* BaTiAs2O8 (P-3), neutral Ti-on-As antisite, 36-atom cell, from the pure elements: PET-OMat-S (machine-learned potential) energy of formation -3.73 eV